compound & system & theory & remark & Bader charge of the Hf atom [e] & length of the Hf atom's shortest bond to the surface [Å] \\
\hline
F-terminated m-HfO$_{2}$(-111) (18.3 F nm⁻²) & top Hf atom (originally bonded to 6 F; already out on the surface, 6.3 Å from its lattice site), reconstructed surface, 1.31 nm² cell & r²SCAN+rVV10 & the surface has many rebuilt forms, and lower ones may exist; the surface is metastable, as it has a lower form & 2.85 & 2.19 \\